Task: estimate the transition-state theory on HSE06-D3(BJ)//r2SCAN+rVV10 result for triethylaluminium adsorbed on a full inhibitor layer of (dimethylamino)trimethylsilane (bound by SiMe3(NMe2) + H* → SiC3H9* + C2H7N; 0.7 per nm²) on methylated a-SiO2 (SiOCH model) with 2.8 Si-CH3 and 1.4 OH per nm² (lateral cell area: 1.45 nm²) (remark: not checked against measurements; one patch of a glass that a learned potential made; the slab may have a lower form; with estimated vibrations).
Answer: Arrhenius activation energy of molecular desorption (250 °C) 0.78 eV, log10 of the rate constant of molecular desorption in s⁻¹ (150 °C) 10.2 and log10 of the rate constant of molecular desorption in s⁻¹ (250 °C) 12.0